Computed values

Q: What does r²SCAN+U+V (U and V by linear response) give for the copper oxide CuO (#131) (element: Cu)?
A: The maximum local magnetic moment (r2SCAN+U+V) is 0.73 μ_B.

Q: What does r²SCAN+U+V (U and V by linear response) give for the potassium nickel chloride KNiCl3 (#62) (element: Ni)?
A: The maximum local magnetic moment (r2SCAN+U+V) is 1.75 μ_B.

Q: What does r²SCAN+U+V (U and V by linear response) give for V8O7F2 (#164) (element: V)?
A: The maximum local magnetic moment (r2SCAN+U+V) is 2.31 μ_B.

Task: estimate the r²SCAN+U+V (U and V by linear response) result for the rubidium chromium sulfide Rb6Cr5S8 (#107) (element: Cr).
Answer: maximum local magnetic moment (r2SCAN+U+V) 3.47 μ_B

Q: What does r²SCAN+U+V (U and V by linear response) give for FeB2O4 (#2) (element: Fe)?
A: The maximum local magnetic moment (r2SCAN+U+V) is 3.52 μ_B.

Q: What does r²SCAN+U+V (U and V by linear response) give for RbVF3 (P63/mmc) (element: V)?
A: The maximum local magnetic moment (r2SCAN+U+V) is 2.28 μ_B.

Task: estimate the r²SCAN+U+V (U and V by linear response) result for the rubidium copper chloride RbCuCl3 (#140) (element: Cu).
Answer: maximum local magnetic moment (r2SCAN+U+V) 0.63 μ_B

Task: estimate the r²SCAN+U+V (U and V by linear response) result for KMn2AsS (#63) (element: Mn).
Answer: maximum local magnetic moment (r2SCAN+U+V) 4.31 μ_B

Task: estimate the r²SCAN+U+V (U and V by linear response) result for Sr2CoO2Cl2 (#139) (element: Co).
Answer: maximum local magnetic moment (r2SCAN+U+V) 2.55 μ_B

Task: estimate the r²SCAN+U+V (U and V by linear response) result for goethite (FeO(OH)) (#62).
Answer: maximum local magnetic moment (r2SCAN+U+V) 3.97 μ_B

Q: What does r²SCAN+U+V (U and V by linear response) give for the rubidium lithium manganese phosphide RbLiMn2P2 (#129) (element: Mn)?
A: The maximum local magnetic moment (r2SCAN+U+V) is 4.30 μ_B.

Q: What does r²SCAN+U+V (U and V by linear response) give for Ni2FeOF5 (#113) (element: Fe)?
A: The maximum local magnetic moment (r2SCAN+U+V) is 3.95 μ_B.